Computed values

Rb2SrOs2O7 (I4/mmm), 189Os Mössbauer effect
functional: DFT-r2SCAN
quadrupolar coupling constant at the Os nucleus: -15.62 mm/s
electric field gradient (EFG) Vzz at osmium nuclei: -21.9 ×10²¹ V/m²
EFG asymmetry (Os): 0.00

Cs2Tl3OsO6 (C2/m), 189Os Mössbauer effect
functional: DFT-r2SCAN
quadrupolar coupling constant at the Os nucleus: 11.06 mm/s
electric field gradient (EFG) Vzz at osmium nuclei: 15.5 ×10²¹ V/m²
EFG asymmetry (Os): 0.79

OsOCl2 (Immm), 189Os Mössbauer effect
functional: r2SCAN+rVV10
quadrupolar coupling constant at the Os nucleus: -25.37 mm/s
electric field gradient (EFG) Vzz at osmium nuclei: -35.6 ×10²¹ V/m²
EFG asymmetry (Os): 0.20

FeOsTe4 (P2/m), 189Os Mössbauer effect
functional: DFT-r2SCAN
quadrupolar coupling constant at the Os nucleus: -8.26 mm/s
electric field gradient (EFG) Vzz at osmium nuclei: -11.6 ×10²¹ V/m²
EFG asymmetry (Os): 0.39

Cs3Rb2OsO6 (C2/m), 189Os Mössbauer spectrum
functional: DFT-r2SCAN
quadrupolar coupling constant at the Os nucleus: 12.25 mm/s
electric field gradient (EFG) Vzz at osmium nuclei: 17.2 ×10²¹ V/m²
EFG asymmetry (Os): 0.27

Mo3OsBe8 (P3m1), 189Os Mössbauer effect
functional: DFT-r2SCAN
quadrupolar coupling constant at the Os nucleus: -2.62 mm/s
electric field gradient (EFG) Vzz at osmium nuclei: -3.68 ×10²¹ V/m²
EFG asymmetry (Os): 0.00

Li4GaOsO6 (C2), 189Os Mössbauer effect
functional: DFT-r2SCAN
quadrupolar coupling constant at the Os nucleus: 2.73 mm/s
electric field gradient (EFG) Vzz at osmium nuclei: 3.84 ×10²¹ V/m²
EFG asymmetry (Os): 0.74

AgOsCl2F6 (Cmmm), 189Os Mössbauer effect
functional: r2SCAN+rVV10
quadrupolar coupling constant at the Os nucleus: 5.23 mm/s
electric field gradient (EFG) Vzz at osmium nuclei: 7.35 ×10²¹ V/m²
EFG asymmetry (Os): 0.93

Hg2OsF8 (P-1), 189Os Mössbauer effect
functional: DFT-r2SCAN
quadrupolar coupling constant at the Os nucleus: 12.29 mm/s
electric field gradient (EFG) Vzz at osmium nuclei: 17.3 ×10²¹ V/m²
EFG asymmetry (Os): 0.56

B20 osmium monosilicide, 189Os Mössbauer effect
functional: DFT-r2SCAN
quadrupolar coupling constant at the Os nucleus: 17.51 mm/s
electric field gradient (EFG) Vzz at osmium nuclei: 24.6 ×10²¹ V/m²
EFG asymmetry (Os): 0.00

Yb4Os6O19 (I23), 189Os Mössbauer effect
functional: DFT-r2SCAN
quadrupolar coupling constant at the Os nucleus: 15.29 mm/s
electric field gradient (EFG) Vzz at osmium nuclei: 21.5 ×10²¹ V/m²
EFG asymmetry (Os): 0.81

C13H11N3O2Os (P-1), 189Os Mössbauer effect
functional: r2SCAN+rVV10
quadrupolar coupling constant at the Os nucleus: 7.45 mm/s
electric field gradient (EFG) Vzz at osmium nuclei: 10.5 ×10²¹ V/m²
EFG asymmetry (Os): 0.39

Fe2ScOsO8 (Cmmm), 189Os Mössbauer effect
functional: DFT-r2SCAN
quadrupolar coupling constant at the Os nucleus: -9.18 mm/s
electric field gradient (EFG) Vzz at osmium nuclei: -12.9 ×10²¹ V/m²
EFG asymmetry (Os): 0.82

Cs2RbOsO4 (C2), 189Os Mössbauer effect
functional: DFT-r2SCAN
quadrupolar coupling constant at the Os nucleus: 33.63 mm/s
electric field gradient (EFG) Vzz at osmium nuclei: 47.2 ×10²¹ V/m²
EFG asymmetry (Os): 0.99

MgOsO4 (Cmmm), 189Os Mössbauer spectrum
functional: DFT-r2SCAN
quadrupolar coupling constant at the Os nucleus: -6.25 mm/s
electric field gradient (EFG) Vzz at osmium nuclei: -8.78 ×10²¹ V/m²
EFG asymmetry (Os): 0.22

PbOs(PO4)2 (C2/m), 189Os Mössbauer effect
functional: DFT-r2SCAN
quadrupolar coupling constant at the Os nucleus: -24.92 mm/s
electric field gradient (EFG) Vzz at osmium nuclei: -35.0 ×10²¹ V/m²
EFG asymmetry (Os): 0.63